Calculated properties

Task: estimate the r2SCAN result for ZnAs2 in Pna21, no. 33 (carriers: holes, per-atom: 0.05).
Answer: superconducting temperature with 0.05 holes per atom in r2SCAN 6.4 K, superconducting temperature by anisotropic theory with 0.05 holes per atom in r2SCAN 6.6 K, electron-phonon coupling λ with 0.05 holes per atom in r2SCAN 0.77 and logarithmic mean energy of the phonons that couple with 0.05 holes per atom in r2SCAN 13.6 meV